DFT results

bare (100)-oriented silicon surface with asymmetric dimers in a primitive (2×2) pattern, surface Si atom (bonded to 3 Si, and to F of the adsorbate; 0.3 Å below the adsorbate-free surface's top heavy atom; one of 2 alike) beside reacted octafluorocyclobutane (split into C4F6 (with no bond to the surface) and 2 × F (on Si)), θ = 0.85 nm⁻² by r²SCAN+rVV10 (remark: other products may be lower) => smallest bond length d(Si–Si) 2.35 Å, maximum bond distance r_max(Si–Si) 2.41 Å, d(Si–F_ads) 1.61 Å